Simulation summary

According to DFT-r2SCAN, Ba₂CaPd₂ [Immm, orthorhombic] has a hyperbolic window width of 0.00 eV and an average interband contribution to Im(ε) in the 800–2500 nm range of 21. At the DFT-r2SCAN level, ZnZr₈ [I4/mmm, tetragonal] shows a computed Eg of 0.0 eV. According to r2SCAN+rVV10, Ba₂GeSe [Cmcm, orthorhombic] has a plasma frequency of 1.60 eV, a square root of the mean-square Fermi velocity of 3.93 ×10⁵ m/s, an electrical resistivity times electron MFP of 92.0 ×10⁻¹⁶ Ω m², a smallest intraband plasma frequency of 0.50 eV, a max. plasma freq. of 2.24 eV and a resistivity–mean free path product along the best axis of 51.9 ×10⁻¹⁶ Ω m². According to r2SCAN+rVV10, AlCsHg₂Se₄ [I222, orthorhombic] has an E above hull of 28 meV per atom, a crystal binding energy relative to isolated atoms of 2.89 eV/atom, a density of 5.81 g/cc and a ΔEf with SOC of -0.796 eV/atom. According to DFT-r2SCAN, ordered Sn₀.₅Ge₀.₅F₃ [C2/c, monoclinic] has an elastic stiffness constant C11 of 60.1 GPa, an elastic stiffness constant C12 of 2.9 GPa, an elastic stiffness constant C13 of 8.8 GPa, an elastic stiffness constant C22 of 44.7 GPa, an elastic stiffness constant C23 of 16.6 GPa and an elastic stiffness constant C33 of 46.4 GPa. According to DFT-r2SCAN, GaPd₈Se₂ [P1̄, triclinic] has a mean Bader basin volume V_Bader of Pd of 16.2 Å^3, a mean Bader basin volume V_Bader of Ga of 11.5 Å^3 and a mean Bader basin volume V_Bader of Se of 15.9 Å^3. According to r2SCAN+U, BaCoO₇P₂ [P1̄, triclinic] has a Ba 5p orbital occupancy per atom of 6.0, a barycentre of the filled part of the Ba 5p band referenced to the valence band edge Ev of -10.52 eV, a Co 3d orbital occupancy per atom of 7.2, a barycentre of the filled part of the Co 3d band referenced to the valence band edge Ev of -2.29 eV, a P 3p orbital occupancy per atom of 1.1 and a barycentre of the filled part of the P 3p band referenced to the valence band edge Ev of -5.64 eV. At the r2SCAN+rVV10 level, Sr3Bi2Se6 [R-3m] shows an E above hull of 32 meV per atom, a crystal binding energy relative to isolated atoms of 3.94 eV/atom, a density of 5.85 g/cc and a ΔEf with SOC of -1.425 eV/atom.